{"formula": "ZrCo3B2", "sg": "R-3m", "xc": "DFT (r2SCAN)", "mean Bader basin volume (Zr) [Å³]": 12.2, "mean Bader basin volume (Co) [Å³]": 10.8, "mean Bader basin volume (B) [Å³]": 7.8}
{"formula": "CoP4O12", "sg": "P-1", "xc": "r2SCAN+U", "elastic constant (C44) [GPa]": 30.4, "elastic constant (C55) [GPa]": 30.0, "elastic constant (C66) [GPa]": 34.2, "elastic constant (C14) [GPa]": -8.5, "elastic constant (C15) [GPa]": -8.8, "elastic constant (C16) [GPa]": 0.9}
{"formula": "Y6C2OS3", "sg": "C2/m", "xc": "DFT (r2SCAN)", "mean Bader basin volume (Y) [Å³]": 14.4, "mean Bader basin volume (C) [Å³]": 20.5, "mean Bader basin volume (O) [Å³]": 15.8, "mean Bader basin volume (S) [Å³]": 25.8}
{"formula": "Hf2TiNiRh2Al3", "sg": "Amm2", "xc": "DFT (r2SCAN)", "states at the Fermi level per eV per atom of its element (Hf 5d)": 0.44, "states at the Fermi level per eV per atom of its element (Ti 3d)": 0.58, "states at the Fermi level per eV per atom of its element (Ni 3d)": 0.28, "states at the Fermi level per eV per atom of its element (Rh 4d)": 0.30, "states at the Fermi level per eV per atom of its element (Al 3p)": 0.26}
{"formula": "K2GeSi3O9", "sg": "P63/m", "xc": "DFT (r2SCAN)", "mean electron effective mass [m_e]": 0.47}
{"formula": "Th3WN6", "sg": "Cmc21", "xc": "DFT (r2SCAN)", "electron density of states mass [m_e]": 3.4, "effective density of conduction states at 300 K [per cm³]": 1.6e+20, "distance to the next conduction band [eV]": 0.21, "hole mass [m_e]": 2.0, "hole density of states mass [m_e]": 3.8, "effective density of valence states at 300 K [per cm³]": 1.9e+20}
{"formula": "Mg2Pt2Al3", "sg": "C2/m", "xc": "DFT (r2SCAN)", "permittivity at 633 nm (ε1)": -1.8, "permittivity at 633 nm (ε2)": 20}
{"formula": "NH4CH2NS2", "sg": "Pca21", "xc": "r2SCAN+rVV10", "gap slope with pressure [meV/GPa]": -80.2, "calculated gap slope with log volume [eV]": 1.27, "calculated least direct gap slope with log volume [eV]": 1.32, "hydrostatic bulk modulus [GPa]": 15.9}